Simulation summary

hexagonal Pd2 Pt1 Sn3 (P6_3/mcm) was studied in r2SCAN, where its net moment equals 0.00 μB/atom.
Within r2SCAN, orthorhombic Al2 O5 Pb2 (Ima2) is found to have a net moment of 0.00 μB/atom.